First-principles data

LiScPd2 (Fm-3m)
functional: DFT (r2SCAN)
density: 6.99 g/cm³
energy above competing phases: 26 meV/atom
cohesive energy: 4.17 eV/atom
states at Fermi level: 0.45 per eV per atom

Li$_2$Mn$_2$Hg$_{13}$O$_3$ (Pm, #6)
functional: DFT (r2SCAN)
net magnetic moment: 0.02 μB/atom

Cr2TiO5 (C2/c)
functional: DFT (r2SCAN)
density: 4.76 g/cm³
energy above competing phases: 53 meV/atom
cohesive energy: 5.95 eV/atom

cubic KMgCl$_3$
functional: r2SCAN0
calculated band gap: 7.19 eV

Ba3WB2O9 (Cm)
functional: DFT (r2SCAN)
bulk modulus: 65 GPa

Mo$_2$O$_3$ (Ia$\bar{3}$, #206)
functional: r2SCAN+U
density: 6.41 g/cm³
energy above competing phases: 86 meV/atom

EuMgF$_4$ (Cmc2$_1$, #36)
functional: r2SCAN+U, with Eu²⁺ and U = 5 eV
position of the lowest empty 4f level by r2SCAN+U: 15.3 eV
position of the highest filled 4f level by r2SCAN+U: 4.4 eV

Cs4Ti2Si2S11 (P1), no spin
functional: r2SCAN+rVV10
density: 2.95 g/cm³
cohesive energy: 4.28 eV/atom

Na$_2$AuF$_5$ (Immm, #71)
functional: DFT (r2SCAN)
calculated least direct gap: 2.22 eV

CaPb$_3$N (Pm$\bar{3}$m, #221)
functional: DFT (PBE)
largest atomic moment: 0.41 μB
magnetisation: 0.04 T
size of the spin polarisation at Fermi level: 33 %
lead of parallel spins over the best other order: 7 meV per magnetic atom

Ba$_2$CuGe$_2$O$_7$ (P$\bar{4}$2$_1$m, #113)
functional: DFT (r2SCAN)
formation energy: -2.18 eV/atom

PbBiAuO$_2$ (Cmcm, #63)
functional: r2SCAN+rVV10
calculated least direct gap: 0.20 eV